When a scandium–niobium defect pair (Sc_Zr–Nb_Zr) in monoclinic ZrO2 (P2_1/c, monoclinic) (charge +1, spin 1/2, about C1 symmetry, nucleus: Zr with 7 O at 2.06 to 2.26 Å, 2.26 Å from the atom with the most spin) is calculated with r2SCAN on HSE06 geometries (remark: a lower, rearranged state exists), the quadrupolar coupling constant of ⁹¹Zr is -31.0 MHz and the net spin within the atom's Voronoi cell is -0.013 electrons.
We ran HSE on a silicon–aluminum defect pair (Si_Hf–Al_Zr) in HfZrO4 (Pc, monoclinic) (polar orthorhombic phase, Hf and Zr in alternate (001) planes, charge 0, spin 1/2, about C1 symmetry, nucleus: Zr with 7 O at 2.03 to 2.33 Å, 3.58 Å from the atom with the most spin) (remark: a lower, rearranged state exists) and found that its quadrupolar coupling constant of ⁹¹Zr is -33.5 MHz, its electric field gradient asymmetry parameter is 0.87, its net spin within the atom's Voronoi cell is -0.002 electrons, its s-projected spin magnetization within the atom's PAW sphere is -0.001 electrons and its N_d↑ − N_d↓ in the atom's PAW sphere is -0.001 electrons.